Computed values

Formula; Symmetry; Case; Theory; Result
double perovskite Ba2NiMoO6; -; (210) facet; r²SCAN+U; γ_surf 1.14 J m-2
Mg2In2Te5; P-3m1; -; DFT-HSE06; formation energy -0.69 eV atom⁻¹
La3AgGeS7; #173; -; r²SCANh; net spin moment 0.00 Bohr magnetons per atom
NdBiO2Cl2; #99; -; r²SCAN+rVV10; formation energy -2.50 eV atom⁻¹